PBEsol gives Cr6FeCo5 (Immm) a density of 8.323 g/cm³, a mean distance to the nearest neighbour of 2.422 Å, a lattice constant a of 3.965 Å, a lattice constant b of 5.602 Å, a lattice constant c of 11.90 Å and a mean distance from the Cr site to its 8 nearest neighbours of 2.428 Å.
r2SCAN predicts that orthorhombic ordered InP0.25As0.25Sb0.5 (Aem2) has a density of 5.432 g/cm³, a mean distance to the nearest neighbour of 2.656 Å, a lattice constant a of 8.903 Å, a lattice constant b of 8.880 Å and a lattice constant c of 12.51 Å.
r2SCAN gives Mg2La2Pt3 (R-3m) a density of 9.473 g/cm³, a mean distance to the nearest neighbour of 2.735 Å, a lattice constant a of 5.030 Å, a lattice constant c of 21.88 Å and a mean distance from the La site to its 13 nearest neighbours of 3.283 Å.
r2SCAN predicts that hexagonal TiCoSn (P-62m) has a density of 7.948 g/cm³, a mean distance to the nearest neighbour of 2.623 Å, a lattice constant a of 7.126 Å, a lattice constant c of 3.214 Å and a mean distance from the Ti site to its 11 nearest neighbours of 2.836 Å.
r2SCAN gives trigonal Cd3Mg2Cu2As4 (P-3m1) a density of 6.135 g/cm³, a mean distance to the nearest neighbour of 2.626 Å, a lattice constant a of 4.186 Å, a lattice constant c of 14.49 Å and a mean distance from the Cd site to its first shell of neighbours of 3.037 Å.
r2SCAN predicts that tetragonal Mo8Ni (I4/mmm) has a density of 10.06 g/cm³, a mean distance to the nearest neighbour of 2.677 Å, a lattice constant a of 9.289 Å, a lattice constant c of 3.163 Å and a mean distance from the Mo site to its first shell of neighbours of 2.820 Å.
PBEsol gives orthorhombic Sc3HfCo4 (Pmmm) (antiferromagnetic order between adjacent (010) planes) a density of 7.782 g/cm³ and a mean distance to the nearest neighbour of 2.642 Å.
PBEsol gives tetragonal MnCo4Fe4 (I4/mmm) (remark: doubtful) a density of 9.351 g/cm³, a mean distance to the nearest neighbour of 2.409 Å, a lattice constant a of 7.283 Å, a lattice constant c of 3.443 Å and a mean distance from the Fe site to its 12 nearest neighbours of 2.428 Å.
r2SCAN predicts that orthorhombic ordered In0.5Ga0.5P0.25As0.25Sb0.5 (Amm2) has a density of 5.338 g/cm³, a mean distance to the nearest neighbour of 2.550 Å, a lattice constant a of 4.301 Å, a lattice constant b of 8.507 Å, a lattice constant c of 12.22 Å and a mean distance from the Ga site to its 4 nearest neighbours of 2.565 Å.
r²SCAN+D3(BJ) gives monoclinic ordered Hf0.5Zr0.5Se0.5Te2.5 (Pm) a density of 7.196 g/cm³, a mean distance to the nearest neighbour of 2.792 Å, a lattice constant a of 5.817 Å, a lattice constant b of 3.914 Å, a lattice constant c of 10.11 Å and a β of the conventional cell of 98.29 °.
r²SCAN+D3(BJ) predicts that C10H8As3O6Nb (C2) has a density of 2.373 g/cm³, a mean distance to the nearest neighbour of 1.296 Å, a lattice constant a of 10.09 Å, a lattice constant b of 14.94 Å, a lattice constant c of 6.480 Å and a β of the conventional cell of 129.1 °.
r2SCAN gives orthorhombic TaW3Ni2 (Cmmm) a density of 16.34 g/cm³, a mean distance to the nearest neighbour of 2.566 Å, a lattice constant a of 3.334 Å, a lattice constant b of 4.224 Å, a lattice constant c of 12.27 Å and a mean distance from the Ni site to its 14 nearest neighbours of 2.796 Å.